| Compound | Case | Theory | Remark | Ag 3d BE shift referenced to the silver-on-zinc defect with charge -1 [eV] | Initial-state component of the Ag 3d XPS chemical shift, referenced to silver substituting for zinc in the -1 charge state [eV] | Ag 3d XPS shift due to final-state effects (referenced to silver substituting for zinc in the -1 charge state) [eV] |
|---|---|---|---|---|---|---|
| OZn | S$_\text{O}$–Ag$_\text{Zn}$, charge -1, atom: Ag with 3 O at 2.27 to 2.29 Å, 1 S at 2.45 Å and 2 Zn at 2.86 to 2.87 Å, part of the defect | r2SCAN ΔSCF | such values missed their lab check, which had only other elements | 0.34 | 0.60 | -0.26 |